- Y3Sc2Al2N7 [I4/mmm, no. 139]: v2-sregTM electron effective mass 0.20 m_e
- PdGeS2Se [C2/m, no. 12]: rVV10 electron effective mass 0.35 m_e
- K2BeO2 [I4/mmm, no. 139]: SCAN+rVV10 electron effective mass 0.50 m_e
- Sb3AsO4F4 [P1, no. 1]: HSE06+D3(BJ) electron effective mass 0.71 m_e
- Al4GeSb2Te [I-42m, no. 121]: GGA-PBEsol electron effective mass 0.19 m_e
- Ca4SbTe2Cl [I4/mmm, no. 139]: HSE06 hybrid DFT (remark: doubtful) electron effective mass 0.37 m_e
- Rb2Cd2SnTe4 [C2/m, no. 12]: DFT-LDA electron effective mass 0.25 m_e
- CsRbNaAlH6 [F-43m, no. 216]: r2SCAN meta-GGA electron effective mass 0.40 m_e
- TiSi2C3 [Pmm2, no. 25]: HLE17 electron effective mass 0.72 m_e
- GaAl2B2P5 [R3m]: r2SCAN meta-GGA electron effective mass 0.40 m_e
- Al5P4Sb [I-4, no. 82]: HISS (remark: doubtful) electron effective mass 0.31 m_e
- LaInF6 [R-3, no. 148]: MGGAC electron effective mass 0.81 m_e
- Sc2Se3 [R-3, no. 148]: DFT-LDA (remark: doubtful) electron effective mass 0.90 m_e
- Li4AuBr5 [R3m]: vdW-DF-cx electron effective mass 0.44 m_e
- Fr2CuAgTiSe4 [C222]: r²SCAN+D3(BJ)-ATM electron effective mass 0.97 m_e
- Sr2AuP [R3m, no. 160]: r2SCAN meta-GGA electron effective mass 0.40 m_e
- CaPb4Se4S [I4/m, no. 87]: GGA-PBEsol electron effective mass 0.23 m_e
- CaMgTe2 [Cmcm]: GGA-PBEsol electron effective mass 0.48 m_e
- K3SbTe3 [R3m]: GGA-PBEsol electron effective mass 0.55 m_e
- HfZr2SSe5 [P3m1, no. 156]: mBEEF electron effective mass 0.55 m_e
- Cd2ZnSeTe2 [Cmc21, no. 36]: GGA-PBEsol electron effective mass 0.07 m_e
- Cs2Cu2Cl2IBr [Amm2, no. 38]: AM05 electron effective mass 0.31 m_e
- AlSiSe [R-3m, no. 166]: rVV10 electron effective mass 0.57 m_e
- Sn2Pb3Se2Te3 [R3m, no. 160]: r2SCAN meta-GGA electron effective mass 0.15 m_e